Computed values

CaPt5Si3 (No. 63) by DFT (r2SCAN) → electron occupation of the 5d subshell per platinum atom 9.0, centre of gravity of the occupied Pt 5d states with respect to the Fermi energy -4.06 eV, electron occupation of the 3p subshell per silicon atom 2.9, centre of gravity of the occupied Si 3p states with respect to the Fermi energy -4.58 eV
NbNiCuZn (P4mm) by DFT (r2SCAN) → electron occupation of the 4d subshell per niobium atom 4.4, centre of gravity of the occupied Nb 4d states with respect to the Fermi energy -2.43 eV, electron occupation of the 3d subshell per nickel atom 8.9, centre of gravity of the occupied Ni 3d states with respect to the Fermi energy -2.14 eV, electron occupation of the 3d subshell per copper atom 9.7, centre of gravity of the occupied Cu 3d states with respect to the Fermi energy -3.46 eV
IrBrCl2 (C2/m) by r2SCAN+rVV10 → electron occupation of the 5d subshell per iridium atom 7.5, barycentre of the filled part of the Ir 5d band referenced to the valence band edge E_v -2.51 eV, electron occupation of the 4p subshell per bromine atom 5.2, barycentre of the filled part of the Br 4p band referenced to the valence band edge E_v -3.39 eV, electron occupation of the 3p subshell per chlorine atom 5.3, barycentre of the filled part of the Cl 3p band referenced to the valence band edge E_v -4.03 eV
Ba2CuGa7 (P-4m2) by DFT (r2SCAN) → electron occupation of the 5p subshell per barium atom 5.9, centre of gravity of the occupied Ba 5p states with respect to the Fermi energy -13.43 eV, electron occupation of the 3d subshell per copper atom 9.7, centre of gravity of the occupied Cu 3d states with respect to the Fermi energy -2.83 eV, electron occupation of the 4s subshell per gallium atom 1.2, centre of gravity of the occupied Ga 4s states with respect to the Fermi energy -6.31 eV